DFT results

PET-OMat-S (machine-learned potential) run on HfCr4In3 [P4/mmm] finished: bulk modulus = 72 GPa
r²SCAN run on cinnabar CdTe [P3121], +3.6% shear strain between [11-20] and [0001] finished: median of the optical transition energies = 3.675 eV, energy relative to the unstrained structure = 2.478 meV/atom, shear component of the stress tensor = 0.697 GPa
r²SCAN run on MnCo2In [Fm-3m], at the lattice parameters of MnCo2Al finished: computed band gap = 0.00 eV
MACE-MPA-0 (machine-learned potential) run on ScMn2In4 [I4/mmm] finished: G_VRH = 33.28 GPa, E_VRH = 84.75 GPa, C11 = 99.26 GPa, C12 = 56.80 GPa, C13 = 30.11 GPa, C33 = 128.5 GPa
rVV10 run on Cr2Ru [P-3m1] (remark: doubtful: it includes the strain energy of another functional's geometry) finished: E_f = 0.16 eV per atom
r²SCAN run on ScPb2PO6 [P4/mmm] finished: density = 8.067 g/cm³, mean distance to the closest neighbouring atom = 2.017 Å, lattice parameter a = 4.020 Å, unit-cell parameter c = 7.467 Å, average nearest-neighbor distance at the 6-coordinate P site = 1.855 Å
MACE-MPA-0+D3(BJ) (machine-learned potential) run on GeH3Cl [Cmc21], at 4 GPa finished: mean atomic volume = 13.7 Å3/atom
DD-PBE0 run on Y4Ag4Se3STe4 [Pm] finished: computed band gap = 2.21 eV
DD-RSH-CAM run on Hg2SiSe4 [I-42m], at the lattice parameters of Hg2SiS4 finished: computed direct gap E_g,dir = 1.966 eV
SCAN run on TaSn2SSe5 [P3m1], -2.25% biaxial strain parallel to (0001), zero out-of-plane strain finished: density of states N(E) averaged over approximately E_F ± 0.2 eV = 0.241 states/eV per atom
DFT-LDA run on C16H28N2S2Zn [C2] finished: mean atomic volume = 8.6 Å3/atom
SCAN run on BaCrF6 [Fm-3m] finished: computed band gap = 0.00 eV
r2SCAN+rVV10 run on VNi [R-3m] finished: E_f = 0.02 eV per atom
OFR2 run on TiV4Mo [F-43m] finished: mean atomic volume = 14.2 Å3/atom
GGA-PBEsol run on Ba2UP2O10 [C2/m] finished: computed direct gap E_g,dir = 2.332 eV
PET-OMAD-S (machine-learned potential) run on In2Ga3As3Sb2 [R3m] finished: E_f = -0.15 eV per atom
GGA-PBEsol run on Ca3Sc2O6 [I4/mmm], at the lattice parameters of Ca3Al2O6 (remark: doubtful) finished: effective mass of electrons = 1.20 m₀
mBEEF run on carbon dioxide (CO2) [P42/mnm], at 2 GPa finished: effective mass of electrons = 0.74 m₀
GGA-PBEsol run on Ti3MoN4 [R-3m], +2% biaxial strain in the (0001) plane finished: density of states N(E) averaged over approximately E_F ± 0.2 eV = 0.476 states/eV per atom, energy relative to the unstrained structure = 11.04 meV/atom, average in-plane stress (tensile positive) = 9.467 GPa
DFT-LDA run on KNbS3 [Amm2], under uniaxial strain of -3.6% in the [001] direction finished: energy relative to the unstrained structure = 4.803 meV/atom, uniaxial stress (+ tensile, − compressive) = -1.775 GPa
r²SCAN run on V3GaO8 [Cm], ferromagnetic finished: mean atomic volume = 11.3 Å3/atom
GGA-PBEsol run on Sc3Pt2Ga [Immm], +0.5% biaxial strain in the (010) plane finished: mean atomic volume = 18.4 Å3/atom
HSE run on Y2Ni5Si2 [P4/mmm] finished: computed band gap = 0.00 eV
r²SCAN run on GaAlP2 [Cm] finished: hole effective mass (harmonic mean over directions) = 0.368 m₀
MACE-MPA-0 (machine-learned potential) run on SrSbS4 [P-1], (001)-plane biaxial strain: -1.5% finished: energy relative to the unstrained structure = 1.097 meV/atom, average in-plane stress (tensile positive) = -0.447 GPa
r²SCAN run on NaAgPbSe2 [P2/c] finished: lattice parameter a = 7.301 Å, cell length b = 4.923 Å, unit-cell parameter c = 7.805 Å, density = 5.983 g/cm³, mean distance to the closest neighbouring atom = 2.657 Å, conventional-cell β = 101.0 °
GGA-PBEsol run on AgCu3Al3 [I4mm] (remark: doubtful: the k-mesh, or the interpolation on it, may be too coarse) finished: lattice parameter a = 3.181 Å, unit-cell parameter c = 18.88 Å
GGA-PBEsol run on RuNiAl2 [P4/mmm], +3% biaxial strain parallel to (100), zero out-of-plane strain finished: density of states N(E) averaged over approximately E_F ± 0.2 eV = 0.284 states/eV per atom, average Fermi velocity = 5.409 10⁵ m/s, energy relative to the unstrained structure = 30.32 meV/atom, average in-plane stress (tensile positive) = 12.24 GPa
PET-MAD-S 1.6+D3(BJ) (machine-learned potential) run on PN2F5 [P1] finished: lowest ω_opt(Γ) (< 0 if imaginary) = 17.20 cm-1
r²SCAN run on cubic Laves phase PuPt2 finished: net magnetic moment μ = 1.75 μB per atom
PBEsol+U run on GdSn [Pm-3m] finished: net magnetic moment μ = 3.81 μB per atom
SCAN run on NiAg2In3 [P3m1] finished: density of states N(E) averaged over approximately E_F ± 0.2 eV = 0.381 states/eV per atom